Formula & Case & Functional & Remark & Result \\
\hline
fluorinated monoclinic HfO$_{2}$(001) with 7.6 × 10¹⁴ bridging F atoms/cm² & N atom (bonded to 2 C and Si, and to Hf of the surface) of intact adsorbed SiMe2(NMe2)2, at a coverage of 0.95/nm² & r2SCAN ΔSCF on r2SCAN+rVV10 geometries & not checked against measurements; one of several forms of this termination; the surface is metastable, as it has a lower form & ΔBE(N 1s) relative to N bonded to 2 C and 1 Si in Me2Si(NMe2)2(g) 0.96 eV; initial-state component of the N 1s chemical shift with respect to N with one Si and 2 C neighbours in bis(dimethylamino)dimethylsilane vapour 2.37 eV; final-state effect on the nitrogen 1s binding energy shift measured from N with 2 C and one Si as bonded neighbours in Me2Si(NMe2)2 vapour -1.41 eV \\
(101) face of alpha-cristobalite SiO$_{2}$ carrying 4.9 hydroxyls per square nanometre as single silanols & N atom (in C7H12NOZr; bonded to 2 C and Zr) of the adsorbed product of the step O-Zr(C5H5)(NMe2)2* + H2O → O-Zr(C5H5)(NMe2)(OH)* + HNMe2 (earlier: ZrCp(NMe2)3 binds at O-H and loses NMe2 as HNMe2), at a coverage of 0.61/nm² & r2SCAN ΔSCF on r2SCAN+rVV10 geometries & not checked against measurements; the product may have lower forms & N 1s core-level binding-energy shift relative to N bonded to 2 C and Zr in gaseous ZrCp(NMe2)3, averaged over 3 such atoms 0.65 eV; initial-state part of the N 1s shift (relative to N bonded to 2 C and Zr in gaseous ZrCp(NMe2)3, a mean over 3 such atoms) 1.14 eV; final-state (screening) part of the N 1s shift (relative to N bonded to 2 C and Zr in gaseous ZrCp(NMe2)3, a mean over 3 such atoms) -0.49 eV \\
pristine Si$_{0.5}$Ge$_{0.5}$(100) with buckled dimers in a p(2×2) arrangement & N atom (bonded to 2 C and Si) of intact adsorbed SiMe2(NMe2)2, at a coverage of 0.82/nm² & PBEsol ΔSCF on r2SCAN+rVV10 geometries & not checked against measurements; one random arrangement of the alloy; at best metastable, as a reacted form is lower & ΔBE(N 1s) relative to N bonded to 2 C and 1 Si in Me2Si(NMe2)2(g) 0.77 eV \\
W(110) slab with a p(2×1) array of O adatoms in threefold-coordinated hollows (½ monolayer) & N atom (in NH2; bonded to 2 H, and to 2 W of the surface) of the adsorbed product of the step NH3 → NH2* + H* (NH3 dissociates at a bond to H), at a coverage of 0.88/nm² & RPBE ΔSCF on r2SCAN+rVV10 geometries & not checked against measurements; the product may have lower forms & E$_{B}$(N 1s) + Φ(adsorbate-free surface) − E$_{B}$(N 1s of N bonded to 3 H in gas-phase NH$_{3}$) -2.41 eV \\